Formula	Symmetry	System	Functional	Remark	Result
CaInO6I	P312	-	DFT-HSE06	-	calculated smallest direct gap 4.385 eV
ZnPt2In	Pmm2	-	DFT-PBEsol	-	density of states within about 0.2 eV of the Fermi level 0.268 states/eV per atom; mean Fermi velocity 10.69 10⁵ m/s; shear modulus (Hill average) 31.83 GPa; Young's modulus (Hill average) 90.08 GPa; Poisson's ratio (Hill average) 0.415; longitudinal speed of sound in a polycrystal 3.821 km/s
ordered AlP0.5As0.5	P3m1	(0001) in-plane biaxial strain of +2.4%	GFN1-xTB (tight binding)	without LO-TO splitting	highest zone-center phonon frequency 378 cm⁻¹
ordered Hf0.5Ti0.5NiW	Imm2	-	DFT-r2SCAN	-	volume 15 Å³ per atom